Within DFT-LDA, V3Sb (Pm-3n) (constrained to the Nb3Sb lattice) (remark: doubtful) is found to have a D(E) averaged from about 0.2 eV below to about 0.2 eV above E_F of 0.854 states/eV per atom. Within r2SCAN meta-GGA, LiGaAs (P6_3/mmc) (remark: doubtful) is found to have a D(E) averaged from about 0.2 eV below to about 0.2 eV above E_F of 0.179 states/eV per atom.